Simulation summary

CdCuGe (Ima2), (010) surface, 9.5 Å film; DFT (PBE); vacuum work function: 3.93 eV
C1 Hg1 Se1 Si1, isolated sheet, biaxial strain ε∥ = +1.5%; WC; vacuum work function: 4.34 eV
tetragonal Ni2B (dinickel boride) (I4/mcm), (100)-oriented surface, film 4.9 angstroms in thickness; r2SCAN meta-GGA; vacuum work function: 4.35 eV
tetragonal C1 N1 V2 (P4/mmm), (110)-oriented surface, film 8.3 angstroms in thickness; DFT (PBE); vacuum work function: 3.98 eV